formula	functional	remark	E_a relative to separately adsorbed reactants [eV]
surface reaction CH₃C(C)CH₂* + O* ⟶ CH₃C(C)CH* + OH* on the Ru(0001) slab	rev-vdW-DF2	this method missed its lab check	1.47
the reaction Zn(C2H5)2F* + MoOF3* → MoO(C2H5)F3* + Zn(C2H5)F* on Mo(110)	optB88-vdW//rev-vdW-DF2	the same calculation in rev-vdW-DF2 missed its lab check; a bond is so stretched that an adsorbate may be little more than its pieces; the barrier may be far too high, as the path may not begin at the reactant's lowest pose; only an estimate, as no saddle converged	1.29